DFT results

r²SCAN on r²SCAN+rVV10 geometries run on fluorinated monoclinic HfO2(-111) with a surface F density of 18.3 × 10¹⁴ cm⁻², intact adsorbed SiH3(NiPr2), coverage 0.76 per nm² (remark: the surface is metastable, as it has a lower form; a bond of the surface opens) finished: change in the vacuum energy level from the adsorbate-free to the adsorbate-covered surface = -0.73 eV